formula	system	theory	remark	energy change on adsorption of the intact molecule (negative if bound) [eV]
bare Mo(110)	butylphosphonic acid adsorbed, 1.12 nm² cell	optB88-vdW//r2SCAN+rVV10	not checked against measurements	-1.84